* gaseous SeMe(iPr), name: isopropyl(methyl)selenium: r2SCAN-D4//ωB97X-D3(BJ) (remark: not checked against measurements) adiabatic ionization energy 7.91 eV
* tungsten (Im-3m), isolated [110] wire in vacuum, 0.8 nm in diameter,, 14-atom repeat unit, axial transport at 300 K: RPBE on rescaled r2SCAN geometries (remark: not checked against measurements; functionals differ widely on its moments; the k-mesh may miscount a channel) ballistic conductance 6.52 G₀, ballistic conductance per cross-sectional area 0.998 ×10¹⁵ S/m², ratio to the bulk's ballistic conductance per area 1.22, ratio to the bulk's conductivity (at the same constant relaxation time) 0.380
* F-43m SiGe host with indium incorporated at 3.12% of the silicon lattice positions (7.3×10²⁰ cm⁻³), ordered alloy at its undoped r2SCAN lattice constants, regularly spaced neutral dopants with local -43m symmetry: r²SCAN (remark: not checked against measurements) mean nearest-neighbor distance of In 2.549 Å, displacement of In from the lattice site 0.00 Å, mean nearest-neighbor distance of the replaced atom in the undoped host 2.402 Å
* aqueous cleavage of the Si-Si bond of SiH2(OH)-SiH2CH3 (a cluster model of carbon-doped silicon) by F⁻, 1 M etchant, 3 more waters treated explicitly, associative channel: ωB97M-V/SMD//B3LYP-D4 (remark: this method missed its lab check) gas-phase electronic part of the Gibbs energy barrier at 25 °C -60.7 kJ/mol, continuum solvation part of the Gibbs energy barrier at 25 °C 75.4 kJ/mol, zero-point part of the Gibbs energy barrier at 25 °C 8.7 kJ/mol, thermal enthalpy part of the Gibbs energy barrier at 25 °C -3.8 kJ/mol, entropic (-TΔS) part of the Gibbs energy barrier at 25 °C 61.4 kJ/mol
* free-standing Hf0.5Zr0.5O2 slab (parent phase: polar orthorhombic Pca21, orientation: (110), cation layers: 8), c-axis polarization, plane-by-plane Hf/Zr alternation, top and bottom each with 1 × (2 Cl in place of one O) per 37 Å² cell: r2SCAN+rVV10 (remark: not checked against measurements) mean bond length in cation layer 1 (counted from the surface, mean of both faces) 2.165 Å, mean bond length in cation layer 2 (counted from the surface, mean of both faces) 2.127 Å, mean bond length in cation layer 3 (counted from the surface, mean of both faces) 2.137 Å, mean bond length in cation layer 4 (counted from the surface, mean of both faces) 2.136 Å
* the reaction C2H5* → CH3* + CH2* on Ru(0001): rev-vdW-DF2 C-C distance in the transition state (breaking bond) 2.01 Å, magnitude of the transition state's imaginary frequency (rigid slab) 535 cm-1, net Bader charge on the adsorbate in the transition state -0.38 e, zero-point correction to the forward barrier -0.12 eV
* breakdown of Sc(CH3)I2 already adsorbed on Al/Sc-terminated Al3Sc(111) into ScI2* and CH3*: harmonic transition-state theory on rev-vdW-DF2 (remark: this method missed its lab check on barriers) log10 of the forward rate constant in s⁻¹ (200 °C) 6.6, log10 of the forward rate constant in s⁻¹ (300 °C) 7.7, log10 of the forward rate constant in s⁻¹ (400 °C) 8.5, log10 of the backward rate constant in s⁻¹ (300 °C, per site at unit coverages) 9.8
* a shorted capacitor of tetragonal (P4mm) BaTiO3 (001) between Ir(001) electrodes, 17 cation planes thick, ending in BaO, fcc Ir strained to fit the film, abrupt single-domain model: LDA on r2SCAN+rVV10 geometries (remark: the same calculation in r2SCAN+rVV10 missed its lab check; carriers spilled into the film in r2SCAN+rVV10, so barriers and fields reflect a pinned band edge, not the interface; includes any change in the interface's bonding) change in the electron barrier on polarization switching (pointing away from the electrode minus toward it) -0.79 eV